With HSE06, we obtain for a ruthenium-for-cerium substitution in cubic CeO<sub>2</sub> a minimum Ru–O interatomic distance in charge state -3 of 1.93 Å and a distance of the Ru atom from the lattice site, charge -3 of 1.03 Å.